DFT results

2H-aluminum nitride, Sc–vacancy defect pair (Sc_Al–V_N), charge 0, spin 1/2, about Cs symmetry, nucleus: Al with 4 N at 1.86 to 1.90 Å, 3.26 Å from the atom with the most spin, mean of 2 alike by DD-PBE0 on HSE06 geometries (remark: the sign means little, as η is near 1) -> ²⁷Al quadrupolar coupling constant 2.34 MHz
α-aluminium oxide (space group R3̄c, #167), Ru-for-Al substitution, charge 0, spin 1/2, about C3 symmetry, nucleus: Al with 6 O at 1.85 to 1.97 Å, 2.81 Å from the atom with the most spin, mean of 3 alike by PBEsol on HSE06 geometries -> ²⁷Al quadrupolar coupling constant -1.59 MHz, spin-up minus spin-down electron count in the atom's Voronoi cell 0.002 electrons
antiferrodistortive strontium titanium oxide, Al–H defect pair (Al_Ti–Hᵢ), charge +1, spin 1/2, about C1 symmetry, nucleus: Al with 6 O at 1.85 to 2.06 Å and 1 H at 2.06 Å, part of the defect, 1.89 Å from the atom with the most spin by PBEsol on HSE06 geometries (remark: some of the distortion may be the host's own) -> ²⁷Al quadrupolar coupling constant 4.72 MHz, spin-up minus spin-down electron count in the atom's Voronoi cell -0.007 electrons
ordered Hf₀.₅Zr₀.₅O₂ (space group Pc, #7), Al–W defect pair (Al_Hf–W_Hf), polar orthorhombic phase, Hf and Zr in alternate (001) planes, charge -1, spin 1, about C1 symmetry, nucleus: Al with 6 O at 1.89 to 2.13 Å, part of the defect, 3.72 Å from the atom with the most spin by DFT-HSE06 -> ²⁷Al quadrupolar coupling constant 2.43 MHz, asymmetry parameter η 0.50, spin-up minus spin-down electron count in the atom's Voronoi cell 0.003 electrons, site-projected net spin of s character (PAW sphere) 0.001 electrons, p-orbital spin population in the atom's PAW sphere 0.001 electrons
tetragonal hafnium orthosilicate (space group I4₁/amd, #141), Al–P defect pair (Al_Si–P_Si), charge -1, spin 1/2, about C1 symmetry, nucleus: Al with 4 O at 1.72 to 1.73 Å, part of the defect, 3.75 Å from the atom with the most spin by DFT-HSE06 (remark: this charge is never the stable one) -> ²⁷Al quadrupolar coupling constant -9.71 MHz, asymmetry parameter η 0.21, spin-up minus spin-down electron count in the atom's Voronoi cell 0.000 electrons
Si2N2O (space group Cmc21), Al on Si's site next to Al on Si's site, charge -1, spin 1/2, about C1 symmetry, nucleus: Al with 1 O at 1.70 Å and 3 N at 1.81 to 1.87 Å, part of the defect, 1.87 Å from the atom with the most spin by DD-PBE0 on HSE06 geometries -> ²⁷Al quadrupolar coupling constant 6.82 MHz, spin-up minus spin-down electron count in the atom's Voronoi cell -0.001 electrons